Calculated properties

Q: What does transition-state theory on PBEsol give for a single Mo adatom on a coherently strained Ag bilayer on a substrate of Ru(0001) (remark: not checked against measurements; the adatom is metastable, as it's lower once it enters or rearranges the surface; the added element's arrangement is assumed; the prefactor is assumed, and may be tenfold off; only a scale, as the barrier is under 3 kT)?
A: The rate per path of hopping in the easiest direction (25 °C) is 1.6e+12 s⁻¹, the rate per path of hopping in the easiest direction (100 °C) is 2.6e+12 s⁻¹, the rate per path of hopping in the easiest direction (250 °C) is 5e+12 s⁻¹ and the rate per path of hopping in the easiest direction (400 °C) is 7.7e+12 s⁻¹.